Simulation summary

ScIn₅Se₃S₆ (P6₃cm, hexagonal) was studied in r2SCAN+rVV10, where its E_f equals -0.92 eV per atom. The (100) facet of CsNdCuTe₃ (P2₁/m, monoclinic) was studied in r2SCAN+rVV10, where its E_surf equals 0.38 J m⁻². Within r²SCAN, CaTi₂NbIn₂ (P4/mmm, tetragonal) is found to have a site magnetic moment (max.) of 0.72 Bohr magnetons, a μ0M of 0.00 T, an absolute spin polarisation at the Fermi level of 0.00 % and an energy of the lowest non-ferromagnetic order relative to the ferromagnetic state of -12 meV per magnetic atom. Within r²SCAN, RbNaHgSnTe4 (I-4) is found to have an E_f of -0.62 eV per atom. Within HSE06 (with r2SCAN's spin-orbit coupling added), LiMg₆Ga₂AlTe₉ (Cm, monoclinic) (gap: HSE06, wavelength: 589, thickness: 500) is found to have a calculated band gap with SOC of 0.92 eV and a calculated difference between the minimum direct and fundamental band gaps including spin–orbit coupling of 0.00 eV. Within r2SCAN+rVV10, ordered MgTe₀.₈S₀.₂ (I4̄m2, tetragonal) is found to have a bulk modulus K of 42 GPa. AlH3 (R-3c) was studied in r²SCAN, where its E_f equals -0.07 eV per atom. In the lab, it shows a formation enthalpy of -12 kJ/mol, or -0.031 eV/atom (298 K, calorimetry). Bi₂Mg₂Te₅ (P3̄m1, trigonal) (pair: Bi Mg) was studied in PET-MAD, in a cluster expansion on structures that the potential relaxed and DFT didn't (remark: for two elements that lie mostly apart), where its order–disorder Tc (MLIP cluster expansion) equals 1160 K. Within Boltzmann equation in r2SCAN+rVV10, CdGa₃SnP₅ (P1, triclinic) (temperature: 300) is found to have a mean phonon thermal conductivity κph at 300 K calculated using r2SCAN with van der Waals corrections of 23.8 W/(m·K), a smallest eigenvalue of the κL tensor at 300 K (r2SCAN-BTE) of 22.80 W/(m·K), a max-to-min anisotropy ratio of the phonon thermal conductivity at 300 K from r²SCAN BTE calculations of 1.07, a ⟨Γ/ω⟩ (phonon BTE, r2SCAN, 300 K) of 0.39 % and a wave-like tunneling fraction of the lattice thermal conductivity at 300 K from the Boltzmann transport equation with r2SCAN of 0.23 %. Within r²SCAN, ordered Ba₀.₅Sr₀.₅Te (R3̄m, rhombohedral) is found to have a density of 4.89 g/cm3, an energy relative to the most stable decomposition products of 7 meV per atom and a cohesive energy (E_coh) of 4.17 eV per atom. Zr₃Pd₃Sb₄ (I4̄3d, cubic) was studied in r²SCAN, where its E_f equals -0.76 eV per atom. Within HSE, CdBe₃Se₄ (I4̄2m, tetragonal) is found to have a calculated Eg^dir of 3.54 eV, a calculated band gap with SOC of 3.39 eV, a density of 4.82 g/cm3 and an energy relative to the most stable decomposition products of 61 meV per atom.